At the BSE on r²SCAN level, 6H-SiC shows a linear dichroism of the C K edge of 0.80 Mb and a depth of the C K edge's first peak under the conduction band by the Bethe-Salpeter equation of -2.8 eV.
At the BSE on r²SCAN level, monoclinic AgOCN (P2_1/m) shows a linear dichroism of the C K edge of 21.80 Mb and a depth of the C K edge's first peak under the conduction band by the Bethe-Salpeter equation of 3.1 eV.
According to BSE on r²SCAN, trigonal AlSiCN (P3m1) has a linear dichroism of the C K edge of 1.70 Mb and a depth of the C K edge's first peak under the conduction band by the Bethe-Salpeter equation of -2.6 eV.
At the BSE on r²SCAN level, orthorhombic CClF3 (Cmc2_1) shows a linear dichroism of the C K edge of 21.10 Mb and a depth of the C K edge's first peak under the conduction band by the Bethe-Salpeter equation of 7.2 eV.
According to BSE on r²SCAN, CCl2F2 (Fdd2) has a linear dichroism of the C K edge of 21.00 Mb and a depth of the C K edge's first peak under the conduction band by the Bethe-Salpeter equation of 5.3 eV.
At the BSE on r²SCAN level, rhombohedral MgCN2 (R-3m) shows a linear dichroism of the C K edge of 21.80 Mb and a depth of the C K edge's first peak under the conduction band by the Bethe-Salpeter equation of 4.2 eV.
At the BSE on r²SCAN level, trigonal Al4C2SeS (P3m1) shows a linear dichroism of the C K edge of 1.10 Mb and a depth of the C K edge's first peak under the conduction band by the Bethe-Salpeter equation of -1.1 eV.
At the BSE on r²SCAN level, eitelite Na2Mg(CO3)2 shows a linear dichroism of the C K edge of 26.50 Mb and a depth of the C K edge's first peak under the conduction band by the Bethe-Salpeter equation of 6.1 eV.
At the BSE on r²SCAN level, orthorhombic C3S2 (Cmce) shows a linear dichroism of the C K edge of 6.70 Mb and a depth of the C K edge's first peak under the conduction band by the Bethe-Salpeter equation of 2.9 eV.
At the BSE on r²SCAN level, calcite-type ZnCO3 shows a linear dichroism of the C K edge of 26.20 Mb and a depth of the C K edge's first peak under the conduction band by the Bethe-Salpeter equation of 4.6 eV.
According to BSE on r²SCAN, trigonal K2PtC2 (P-3m1) has a linear dichroism of the C K edge of 4.30 Mb and a depth of the C K edge's first peak under the conduction band by the Bethe-Salpeter equation of 0.6 eV.
At the BSE on r²SCAN level, α-CF4 shows a linear dichroism of the C K edge of 1.52 Mb and a depth of the C K edge's first peak under the conduction band by the Bethe-Salpeter equation of 6.1 eV.
At the BSE on r²SCAN level, monoclinic LiC2O2 (C2/m) shows a linear dichroism of the C K edge of 17.00 Mb and a depth of the C K edge's first peak under the conduction band by the Bethe-Salpeter equation of 4.5 eV.
According to BSE on r²SCAN, monoclinic C6H2F4 (P2_1/c) has a linear dichroism of the C K edge of 12.90 Mb and a depth of the C K edge's first peak under the conduction band by the Bethe-Salpeter equation of 4.6 eV.
At the BSE on r²SCAN level, monoclinic Sm2(CN2)3 (C2/m) shows a linear dichroism of the C K edge of 20.10 Mb and a depth of the C K edge's first peak under the conduction band by the Bethe-Salpeter equation of 1.9 eV.
At the BSE on r²SCAN level, monoclinic C6O2F4 (P2_1/c) shows a linear dichroism of the C K edge of 9.40 Mb and a depth of the C K edge's first peak under the conduction band by the Bethe-Salpeter equation of 3.9 eV.